GaAlO3 (Cm, no. 8), (010) biaxial strain, ε = -3% by DFT-PBE (remark: doubtful) => direction-averaged hole mass mh (harmonic mean) 0.996 mₑ
In2GaP2As (Imm2, no. 44) by mBJ => direction-averaged hole mass mh (harmonic mean) 0.241 mₑ
Zn3SeTe2 (Cmc2_1, no. 36) by DFT-PBE => direction-averaged hole mass mh (harmonic mean) 0.220 mₑ
InGaO3 (R32, no. 155), (11-20) biaxial strain, ε = -0.5% by DFT-PBE (remark: doubtful) => direction-averaged hole mass mh (harmonic mean) 2.127 mₑ
C11Si (Cm) by rev-vdW-DF2 => direction-averaged hole mass mh (harmonic mean) 0.502 mₑ
InGa2AlO6 (Cm), +3% uniaxial strain along [010], other dimensions held by DFT-r2SCAN (remark: doubtful) => direction-averaged hole mass mh (harmonic mean) 3.168 mₑ
Zr3Sn3N8 (R3, no. 146) by DFT-PBE (remark: doubtful) => direction-averaged hole mass mh (harmonic mean) 2.709 mₑ
RuFe3C4 (R3, no. 146), (11-20) biaxial strain, ε = -1.5% by AM05 (remark: doubtful: the gap is so narrow that the bands may be inverted) => direction-averaged hole mass mh (harmonic mean) 1.977 mₑ
titanium dioxide-II, (010) biaxial strain, ε = +3% by GFN1-xTB (tight binding) => direction-averaged hole mass mh (harmonic mean) 1.042 mₑ, total energy per atom referenced to zero strain 13.79 meV/atom, half-trace of the in-plane stress tensor (compression negative) 7.724 GPa [observed: unstrained TiO2 (anatase, I41/amd): hole mass 0.8 m_e (298 K)]
HfGe2SiO8 (Pmmm), +1.5% uniaxial strain along [001] by DFT (LDA) => direction-averaged hole mass mh (harmonic mean) 1.844 mₑ
zinc-blende hafnium carbide, under uniaxial strain of +3% in the [001] direction by GLLB-SC (remark: doubtful) => direction-averaged hole mass mh (harmonic mean) 0.885 mₑ
potassium tetrachloroplatinate (K2PtCl4) (P4/mmm, no. 123) by r²SCAN+rVV10 (remark: doubtful) => direction-averaged hole mass mh (harmonic mean) 1.843 mₑ
GeSiO4 (I-4, no. 82), (110) biaxial strain, ε = -1.2% by revTPSS (remark: doubtful) => direction-averaged hole mass mh (harmonic mean) 4.438 mₑ
CaTi2GeO6 (Fm-3m, no. 225), lattice fixed to that of CaTi2SnO6 by DFT-PBEsol (remark: doubtful) => direction-averaged hole mass mh (harmonic mean) 1.293 mₑ
lithium zinc phosphate (LiZnPO4) (I-4, no. 82), under uniaxial strain of +2% in the [001] direction by GLLB-SC => direction-averaged hole mass mh (harmonic mean) 2.469 mₑ
Ge4SSe2Te (Pm) by DFT (LDA) => direction-averaged hole mass mh (harmonic mean) 0.515 mₑ
Li2TaNbO6 (R3, no. 146), (11-20) biaxial strain, ε = -1.5% by DFT-PBEsol => direction-averaged hole mass mh (harmonic mean) 2.165 mₑ, total energy per atom referenced to zero strain 4.522 meV/atom, half-trace of the in-plane stress tensor (compression negative) -4.343 GPa
SiGe5N8 (Pm, no. 6), (001) biaxial strain, ε = +1.5% by DFT-r2SCAN (remark: doubtful) => direction-averaged hole mass mh (harmonic mean) 1.462 mₑ
In3Ga2P5 (I-4m2), +2.4% uniaxial strain along [100], other dimensions held by DFT-PBE => direction-averaged hole mass mh (harmonic mean) 0.125 mₑ, total energy per atom referenced to zero strain 4.874 meV/atom, uniaxial stress (+ tensile, − compressive) 2.725 GPa
W3MoO12 (I4mm) by RPBE (remark: doubtful: the gap is so narrow that the bands may be inverted) => direction-averaged hole mass mh (harmonic mean) 1.660 mₑ
Sr2InTaO6 (P4/mmm, no. 123) by DFT-r2SCAN (remark: doubtful) => direction-averaged hole mass mh (harmonic mean) 0.631 mₑ
Cs2PbSnI6 (Pmc2_1, no. 26), (001) biaxial strain, ε = -0.75% by DFT (LDA) (remark: doubtful) => direction-averaged hole mass mh (harmonic mean) 0.646 mₑ
Li4SrS2Br2 (P4/mmm, no. 123) by DFT-PBE => direction-averaged hole mass mh (harmonic mean) 0.962 mₑ, Hill shear modulus 13.76 GPa, Hill-averaged Young's modulus 35.42 GPa, elastic modulus C11 54.66 GPa, elastic modulus C12 19.15 GPa
Mg2AsI (R3m, no. 160) by PBEsol+D3 (remark: doubtful) => direction-averaged hole mass mh (harmonic mean) 0.328 mₑ